Crystal; Symmetry; System; Theory; Result
Ag1 Ge1 V1; P4/nmm, #129; lattice parameters set to MgVGe values; DFT (r2SCAN); "density of states within about 0.2 eV of the Fermi level 0.917 states/eV per atom; Drude plasma energy (mean over directions) 3.907 eV; Drude plasma energy (in the basal plane) 4.343 eV; Drude plasma energy (along c) 2.839 eV; resistivity times mean free path, ρλ (mean over directions) 11.01 10⁻¹⁶ Ω m²; resistivity times mean free path, ρλ (in the basal plane) 9.247 10⁻¹⁶ Ω m²"
Mg2 Zn6 Zr1; P6/mmm, #191; -; r2SCAN+D3(BJ)-ATM; volume 16.4 Å³/atom